DFT results

When Ge1 Hf2 O8 Ti1 (P2) is calculated with PBEsol (remark: doubtful), the conduction-band effective mass is 1.13 m_e.

We ran PBE on a 2D form of S2 Se2 Ta1 W1 and found that its average nearest-neighbor distance is 2.487 Å, its thickness d from the bottommost to the topmost atom is 3.362 Å, its lattice constant a is 3.338 Å, its length of lattice vector b is 5.789 Å and its average distance from the Ta site to its 6 nearest neighbors is 2.547 Å.

When Mn1 Se1 (P6_3/mmc) (at 16 GPa) is calculated with r2SCAN (remark: not the ground state; doubtful: it relaxed to a cell whose proportions differ from the given one's by over 8%; without LO-TO splitting), the top zone-centre optical mode is 257 cm⁻¹.

We ran PBEsol on Ca3 O7 Zr2 (I4/mmm) and found that its atomic volume is 14.0 Å3/atom.